Crystal & Space group & Theory & Result \\
\hline
lanthanum vanadate & P4/nbm, No. 125 & DFT-r2SCAN & m$_{h}$ (∥ ab) 2.0 m0 \\
Fr$_{2}$AgBr$_{5}$ & I4mm, No. 107 & r2SCAN+rVV10 & m$_{h}$ (∥ ab) 2.3 m0; c-axis hole effective mass 1.9 m0 \\
C$_{9}$H$_{4}$OF$_{4}$ & P1, No. 1 & r2SCAN+rVV10 & hole effective mass along a direction 22° from [111] 2.2 m0; hole effective mass along a direction 22° from [1$\bar{1}$$\bar{1}$] 4.3 m0 \\
Tl$_{2}$PbHgCl$_{4}$ & C2/m, No. 12 & r2SCAN+rVV10 & hole effective mass along b 0.38 m0; effective hole mass along a direction 6° from the a axis 0.50 m0; m* of holes at 6° from the normal to (001) 1.2 m0 \\
SrCuAs & P6$_{3}$/mmc, No. 194 & DFT-r2SCAN & m$_{h}$ (∥ ab) 0.16 m0; c-axis hole effective mass 0.94 m0 \\
AcSbS3 & P21/m & r2SCAN+rVV10 & hole effective mass along [100] 0.45 m0; hole effective mass m$_{h}$* normal to the (001) plane 1.7 m0; hole effective mass along b 2.2 m0 \\
CsSnF5 & P4/mmm & DFT-r2SCAN & m$_{h}$ (∥ ab) 4.3 m0 \\
K2Hg2PtCl8 & C2/m & r2SCAN+rVV10 & hole effective mass along b 7.0 m0; m$_{h}$ at 11° to [001] 13 m0; effective hole mass along a direction tilted 11° from the normal to the b–c plane 28 m0 \\